Simulation summary

DD-PBE0 on HSE06 geometries gives the V_Mg–Ga_Mg complex in MgO (charge +2, spin 3/2, about C2v symmetry, nucleus: Mg with 6 O at 2.00 to 2.23 Å, 2.23 Å from the atom with the most spin, mean of 2 alike) (remark: the isotropic part lacks core polarization) an isotropic hyperfine constant a(²⁵Mg) of 1.71 MHz and a ²⁵Mg axial hyperfine parameter b (A∥ = a + 2b) of -0.30 MHz.

r2SCAN on HSE06 geometries predicts that the Zr_Al–Mg_Al complex in α-Al2O3 (space group R-3c, No. 167) (charge +1, spin 1/2, about C1 symmetry, nucleus: Mg with 6 O at 1.89 to 2.37 Å, part of the defect, 2.37 Å from the atom with the most spin) (remark: the isotropic part lacks core polarization) has an isotropic hyperfine constant a(²⁵Mg) of 1.67 MHz and a ²⁵Mg axial hyperfine parameter b (A∥ = a + 2b) of -0.33 MHz.

DD-PBE0 on HSE06 geometries predicts that the Mg_Ga–Al_Ga complex in monoclinic Ga2O3 (charge 0, spin 1/2, on the Ga site with 6 O at a mean 2.00 Å and the Ga site with 6 O at a mean 2.00 Å, about C1 symmetry, nucleus: Mg with 6 O at 1.97 to 2.17 Å, part of the defect, 2.17 Å from the atom with the most spin) (remark: the isotropic part lacks core polarization) has an isotropic hyperfine constant a(²⁵Mg) of 1.77 MHz and a ²⁵Mg axial hyperfine parameter b (A∥ = a + 2b) of -0.27 MHz.